Q: What does mBEEF give for TcTl₂FCl₅ in I4mm, no. 107?
A: The calculated Eg is 0.00 eV.

Task: estimate the LDA result for the (100) surface plane of InMgCa in P4/nmm, no. 129 (13.3 Å film).
Answer: calculated Eg 0.00 eV

Q: What does PBEsol give for LiFrPo in P4/nmm, no. 129?
A: The calculated Eg is 1.18 eV.

Task: estimate the HISS result for Ga₆In₂Se₇S in Cm, no. 8.
Answer: calculated Eg 2.12 eV

Task: estimate the HSEsol result for LiH3O2 in C2/m.
Answer: calculated Eg 6.70 eV

Task: estimate the PBEsol result for AlAg₆ in I4/mmm, no. 139.
Answer: calculated Eg 0.00 eV

Q: What does r²SCAN+rVV10 give for the (100) surface plane of Ni₂Co₅Fe in I4/mmm, no. 139 (8.7 Å film)?
A: The calculated Eg is 0.00 eV.

Q: What does HSE06 give for the (001) surface plane of Rb₂Te₅ in C2/m, no. 12 (5.1 Å film)?
A: The calculated Eg is 1.35 eV.

Task: estimate the HSE06 result for Sc6Ru5Co in Immm.
Answer: calculated Eg 0.00 eV

Q: What does TM give for B5As3Sb2 in C2?
A: The calculated Eg is 0.95 eV.

Task: estimate the PBEsol result for V₇NbB₈ in C2, no. 5.
Answer: calculated Eg 0.00 eV

Q: What does r²SCAN+rVV10 give for the (100) surface of Ta6CrRu in I4/mmm (8.9 Å film)?
A: The calculated Eg is 0.00 eV.

Q: What does HSE06 give for the (100) surface plane of Al₂Ga₂Ca in P4/nmm, no. 129 (4.3 Å film)?
A: The calculated Eg is 0.00 eV.

Task: estimate the HSE06 result for the (100) surface plane of NiIrCaP₂ in I-4m2, no. 119 (9.9 Å film).
Answer: calculated Eg 0.00 eV

Q: What does r2SCAN give for Cu₃TlSe₂ in C2/m, no. 12?
A: The calculated Eg is 0.27 eV.

Task: estimate the HSE06 result for the (010) surface of ScTi2N2 in Immm (8.2 Å film).
Answer: calculated Eg 0.00 eV